Within r2SCAN meta-GGA, Ni substituting for Co (14-fold site) in Hf2ZrCo3 (P4/mmm) (1 in 12) is found to have a near-Fermi-level density of states (DOS, window half-width ≈ 0.4 eV) of 0.556 states/eV per atom, a near-E_F spin polarization of 43.97 %, a total spin magnetic moment of the cell of 10.36 Bohr magnetons and a largest atomic spin magnetic moment of 1.464 Bohr magnetons. Within r2SCAN meta-GGA, a (1 0 0) slab of intermetallic Pu₂Ni₂Sn (#127) (3.5 Å film) (remark: not the ground state) is found to have a surface energy σ of 1.2 J/m^2. Within HSE06 hybrid DFT, a (1 0 0) slab of Ag₂SeTe₂ (#12) (6.9 Å film) (remark: doubtful: it includes the strain energy of another functional's geometry) is found to have a surface energy σ of 0.4 J/m^2. Within OFR2, YZrB₄ (yttrium zirconium boride) (#191) is found to have a near-Fermi-level density of states (DOS, window half-width ≈ 0.4 eV) of 0.238 states/eV per atom. Within HSE06 hybrid DFT, Ba₂CaPbSSe₃ (#1) is found to have an electron effective mass m* of 0.45 m0. Within TM, a (1 0 1) slab of Ir₃Ge (iridium germanide) (#140) (6.6 Å film) is found to have an E_vac − E_F of 4.9 eV. Within HISS, Mo4AlS8 (I-4m2) is found to have a largest atomic spin magnetic moment of 0.219 Bohr magnetons. Within HSE06 hybrid DFT, Ge₆SSeTe₄ (#1) is found to have a calculated largest energy gap near the Fermi level of 0.612 eV and a calculated energy gap between occupied and unoccupied states of 0.612 eV. A neutral Te-on-Ga antisite (site 1 of 2) in Ga₃In₄SeTe₆ (#2) (28-atom cell) was studied in r2SCAN meta-GGA, where its near-Fermi-level density of states (DOS, window half-width ≈ 0.4 eV) equals 0.409 states/eV per atom. Within HSE06 hybrid DFT, a 2D sheet of I₂Se₂Zr is found to have an ionization potential (IP) of 6.4 eV. Within HSE06 hybrid DFT, AsCoTe (#198) is found to have a calculated E_g of 1.1 eV. A Cd-for-Ru substitution in tetragonal perovskite O₃RuSr (#140) (1 in 8) was studied in r2SCAN meta-GGA, where its a equals 5.544 Å, its unit-cell edge length c equals 8.087 Å, its ⟨d_NN⟩ (dopant site, 6-fold coordination) equals 2.165 Å and its per-atom volume change ΔV/V_0 equals 2.463 %. A neutral B interstitial in Ta2Pd (P4/nmm) (24-atom cell, Ta-rich) was studied in HSE06 hybrid DFT (remark: doubtful: it includes the strain energy of another functional's geometry), where its formation enthalpy equals 0.3 eV. A Pb-for-Ag substitution in a sheet of Ag₂HfCl₆ (silver hafnium chloride) (1 in 8) was studied in HSE06 hybrid DFT (remark: doubtful: it includes the strain energy of another functional's geometry), where its ΔE_sub equals 0.9 eV. Within HSE06 hybrid DFT, the (010) surface of In2SnTeO8 (Cmmm) (7.0 Å film) is found to have a calculated E_g of 3.1 eV. A Pd-for-Pb substitution (6-fold site) in Pb₃O₄ (lead oxide) (#135) (1 in 12) was studied in r2SCAN+rVV10, where its ΔE_sub equals 1.6 eV.